Simulation summary

Compound	Symmetry	Case	Theory	Remark	Relative energy vs. C2 ordering [meV/atom]
Li$_{2}$Al$_{2}$SeS$_{3}$	P1, triclinic	ordered P1 structure with 58% unlike-atom pairs	SOGGA11-X	doubtful: it includes the strain energy of another functional's geometry	82.64
Mg$_{2}$Sn$_{2}$PAs$_{3}$	Pm, monoclinic	-	DFT (r2SCAN)	-	35.28
GaAlBAs2P	P21	-	PET-OMat-S+D3(BJ) (machine-learned potential)	-	-0.887
SrYLuF$_{8}$	C2/m, monoclinic	-	DFT (r2SCAN)	doubtful: the cells may differ in a second way, such as a distortion that only some of them made, so their differences needn't come from the stated change	-2.411
Li$_{2}$InGaSe$_{2}$Te$_{2}$	Aem2, orthorhombic	-	DFT (r2SCAN)	-	38.63